Computed values

Compound	System	Method	Remark	¹¹⁵In nuclear quadrupole coupling constant (C_Q) [MHz]
low-density amorphous InGaZnO4 (4.75 g/cm³)	In atom (bonded to 5 O at 2.06 to 2.22 Å), quenched sample no. 5, free of defects	r2SCAN with semicore states	such values missed their lab check, which had only other elements; a learned potential made the glass	-190